{"compound": "Sn3Se2Br2", "space_group": "C2/m", "method": "r²SCAN+rVV10", "V/N [Å^3/atom]": 31.0}
{"compound": "Pb6Sn(CO3)7", "space_group": "P63", "method": "DFT-r2SCAN", "V/N [Å^3/atom]": 13.5}
{"compound": "Ca2RhH6", "space_group": "Fm-3m", "method": "anisotropic Eliashberg theory in r²SCAN", "superconducting transition temperature from anisotropic Eliashberg theory with the r2SCAN functional [K]": 0.0}
{"compound": "Ac2ScAlO6", "space_group": "Fm-3m", "system": "start: r²SCAN", "method": "G₀W₀@r²SCAN", "minimum over k of Ec(k) − Ev(k) in r2SCAN-based G0W0 [eV]": 5.68, "direct QP gap minus fundamental QP gap (G_0W_0 from r2SCAN) [eV]": 0.00}